{"compound": "a-InGaZnO4 at a low density of 5.53 g/cm³", "system": "O atom (bonded to 4 In; 3.43 Å from the defect) at interstitial H (charge +1; as a hydroxyl; nearest metals Zn at 2.5 Å, In at 2.6 Å, In at 2.6 Å, In at 2.7 Å and Ga at 2.9 Å)", "method": "DFT-r2SCAN", "remark": "not checked against measurements; a learned potential made the glass; without the cell's charged background, about 0.2 eV higher per unit of positive charge; with the core hole its sign may differ", "ΔE_B(O 1s, initial state) with respect to the pristine-film O average [eV]": -0.03, "O 1s binding energy shift without final-state effects, relative to the same atom in the absence of the defect [eV]": 0.04}
{"compound": "amorphous oxide of In and Ga in the atomic ratio 1:5", "system": "O atom (bonded to 1 In and 2 Ga; 2.72 Å from the defect) at interstitial H (charge -1; as H on metal; nearest metals Ga at 1.7 Å, Ga at 1.8 Å, Ga at 2.3 Å, Ga at 2.8 Å and In at 3.3 Å)", "method": "DFT-r2SCAN", "remark": "not checked against measurements; a learned potential made the glass; usually not the lowest form at this charge; without the cell's charged background, about 0.2 eV higher per unit of positive charge; with the core hole its sign may differ", "ΔE_B(O 1s, initial state) with respect to the pristine-film O average [eV]": 0.04, "O 1s binding energy shift without final-state effects, relative to the same atom in the absence of the defect [eV]": -0.28}
{"compound": "amorphous In-Ga-Zn oxide (In:Ga:Zn = 2:1:3)", "system": "O atom (bonded to 2 In and 1 Zn; 3.54 Å from the defect) at an O vacancy (charge 0; the missing O was bonded to 1 In, 2 Ga and 1 Zn; nearest metals Ga at 1.5 Å, In at 1.9 Å, Zn at 2.0 Å, Ga at 2.4 Å and In at 3.2 Å)", "method": "DFT-r2SCAN", "remark": "not checked against measurements; a learned potential made the glass; with the core hole its sign may differ", "ΔE_B(O 1s, initial state) with respect to the pristine-film O average [eV]": -0.18, "O 1s binding energy shift without final-state effects, relative to the same atom in the absence of the defect [eV]": -0.02}
{"compound": "amorphous Ga2O3 (a-Ga2O3)", "system": "O atom (bonded to 3 Ga; 3.54 Å from the defect) at interstitial H (charge -1; as H on metal; nearest metals Ga at 1.6 Å, Ga at 1.7 Å, Ga at 2.5 Å, Ga at 2.6 Å and Ga at 3.2 Å)", "method": "DFT-r2SCAN", "remark": "not checked against measurements; a learned potential made the glass; usually not the lowest form at this charge; without the cell's charged background, about 0.2 eV higher per unit of positive charge; with the core hole its sign may differ", "ΔE_B(O 1s, initial state) with respect to the pristine-film O average [eV]": -0.23, "O 1s binding energy shift without final-state effects, relative to the same atom in the absence of the defect [eV]": -0.07}
{"compound": "amorphous oxide of Ga and Zn in the atomic ratio 1:1", "system": "O atom (bonded to 1 Ga and 2 Zn; 3.30 Å from the defect) at an O vacancy (charge 0; the missing O was bonded to 2 Ga and 1 Zn; nearest metals Zn at 1.6 Å, Ga at 1.6 Å, Ga at 2.7 Å, Zn at 3.7 Å and Ga at 3.7 Å)", "method": "DFT-r2SCAN", "remark": "not checked against measurements; a learned potential made the glass; with the core hole its sign may differ", "ΔE_B(O 1s, initial state) with respect to the pristine-film O average [eV]": -0.37, "O 1s binding energy shift without final-state effects, relative to the same atom in the absence of the defect [eV]": -0.06}
{"compound": "a-InGaZnO (In:Ga:Zn = 2:1:1)", "system": "O atom (bonded to 1 In, 1 Ga and 2 Zn; 3.73 Å from the defect) at interstitial H (charge -1; as a hydroxyl; nearest metals Ga at 2.4 Å, In at 2.7 Å, In at 2.9 Å, Zn at 2.9 Å and In at 3.1 Å)", "method": "DFT-r2SCAN", "remark": "not checked against measurements; a learned potential made the glass; the structure isn't a minimum in HSE06; it may ionize in a larger cell; metals trap two of the electrons, and in HSE06 such forms are almost never as stable as charge +1; includes a lasting rearrangement of the glass; without the cell's charged background, about 0.2 eV higher per unit of positive charge; with the core hole its sign may differ", "ΔE_B(O 1s, initial state) with respect to the pristine-film O average [eV]": 0.43, "O 1s binding energy shift without final-state effects, relative to the same atom in the absence of the defect [eV]": -0.01}
{"compound": "a-InGaZnO (In:Ga:Zn = 1:3:2)", "system": "O atom (bonded to 2 Ga and 1 Zn; 2.91 Å from the defect) at interstitial H (charge -1; as H on metal; nearest metals Zn at 1.7 Å, Zn at 1.7 Å, Zn at 2.4 Å, Zn at 3.1 Å and In at 3.1 Å)", "method": "DFT-r2SCAN", "remark": "not checked against measurements; a learned potential made the glass; usually not the lowest form at this charge; without the cell's charged background, about 0.2 eV higher per unit of positive charge; with the core hole its sign may differ", "ΔE_B(O 1s, initial state) with respect to the pristine-film O average [eV]": 0.20, "O 1s binding energy shift without final-state effects, relative to the same atom in the absence of the defect [eV]": 0.07}
{"compound": "amorphous oxide of In and Ga in the atomic ratio 3:1", "system": "O atom (bonded to 3 In; 2.58 Å from the defect) at interstitial H (charge -1; as H on metal; nearest metals In at 1.8 Å, In at 1.9 Å, Ga at 3.1 Å, In at 3.2 Å and In at 3.4 Å)", "method": "DFT-r2SCAN", "remark": "not checked against measurements; a learned potential made the glass; usually not the lowest form at this charge; includes a lasting rearrangement of the glass; without the cell's charged background, about 0.2 eV higher per unit of positive charge; with the core hole its sign may differ", "ΔE_B(O 1s, initial state) with respect to the pristine-film O average [eV]": -0.57, "O 1s binding energy shift without final-state effects, relative to the same atom in the absence of the defect [eV]": -0.64}